Simulation summary

At the r²SCAN level, CeCoOs (Imma) shows an Im ε_inter at ħω = 3 eV of 22 and an Im ε_inter at ħω = 5 eV of 9.3. At the r²SCAN level, La₃Rh₂Al₉ (Immm, no. 71) shows an Im ε_inter at ħω = 3 eV of 14 and an Im ε_inter at ħω = 5 eV of 9.7. At the r²SCAN+rVV10 level, AuSb3 (R-3m) shows an Im ε_inter at ħω = 0.5 eV of 150, an Im ε_inter at ħω = 0.75 eV of 71, an Im ε_inter at ħω = 1 eV of 55, an Im ε_inter at ħω = 1.25 eV of 49, an Im ε_inter at ħω = 1.5 eV of 42 and an Im ε_inter at ħω = 2 eV of 17. At the r²SCAN level, Ca₂RuAgN (P4/mmm, no. 123) shows an Im ε_inter at ħω = 3 eV of 5.6 and an Im ε_inter at ħω = 5 eV of 4.1. At the r²SCAN level, Y₄Ru₂Cu (R3̄m, no. 166) shows an Im ε_inter at ħω = 3 eV of 11 and an Im ε_inter at ħω = 5 eV of 8.4. According to r²SCAN+rVV10, La6CP2S3 (C2/m) has an Im ε_inter at ħω = 3 eV of 5.1 and an Im ε_inter at ħω = 5 eV of 7.3. At the r²SCAN level, AgNbS₃ (Cmcm, no. 63) shows an Im ε_inter at ħω = 3 eV of 13 and an Im ε_inter at ħω = 5 eV of 11. According to r²SCAN, MnPt₂Cu (I4/mmm, no. 139) has an Im ε_inter at ħω = 0.5 eV of 75, an Im ε_inter at ħω = 0.75 eV of 52, an Im ε_inter at ħω = 1 eV of 37, an Im ε_inter at ħω = 1.25 eV of 31, an Im ε_inter at ħω = 1.5 eV of 24 and an Im ε_inter at ħω = 2 eV of 20. At the r²SCAN level, Sc5CoIr4 (P4/mmm) shows an Im ε_inter at ħω = 3 eV of 9.2 and an Im ε_inter at ħω = 5 eV of 18. At the r²SCAN level, Nb3Mo2Au (P4/mmm) shows an Im ε_inter at ħω = 0.5 eV of 110, an Im ε_inter at ħω = 0.75 eV of 44, an Im ε_inter at ħω = 1 eV of 38, an Im ε_inter at ħω = 1.25 eV of 42, an Im ε_inter at ħω = 1.5 eV of 41 and an Im ε_inter at ħω = 2 eV of 32. At the r²SCAN level, Au₄SnP₁₀ (R3m, no. 160) shows an Im ε_inter at ħω = 3 eV of 17 and an Im ε_inter at ħω = 5 eV of 12. According to r²SCAN, CaZrCo₄P₄ (P4/mmm, no. 123) has an Im ε_inter at ħω = 3 eV of 12 and an Im ε_inter at ħω = 5 eV of 9.7. According to r²SCAN, SrCu₂Al (P6₃/mmc, no. 194) has an Im ε_inter at ħω = 0.5 eV of 45, an Im ε_inter at ħω = 0.75 eV of 17, an Im ε_inter at ħω = 1 eV of 12, an Im ε_inter at ħω = 1.25 eV of 15, an Im ε_inter at ħω = 1.5 eV of 9.8 and an Im ε_inter at ħω = 2 eV of 7.8. At the r²SCAN+rVV10 level, Ba₂Pd₄AgBi₃ (P4̄m2, no. 115) shows an Im ε_inter at ħω = 3 eV of 8.1 and an Im ε_inter at ħω = 5 eV of 6.1. At the r²SCAN level, Y₄Ni₂Ge₄Bi (C2/m, no. 12) shows an Im ε_inter at ħω = 3 eV of 14 and an Im ε_inter at ħω = 5 eV of 9.0. At the r²SCAN level, NbCoRu₂ (P4/mmm, no. 123) shows an Im ε_inter at ħω = 0.5 eV of 116, an Im ε_inter at ħω = 0.75 eV of 65, an Im ε_inter at ħω = 1 eV of 51, an Im ε_inter at ħω = 1.25 eV of 44, an Im ε_inter at ħω = 1.5 eV of 38 and an Im ε_inter at ħω = 2 eV of 39.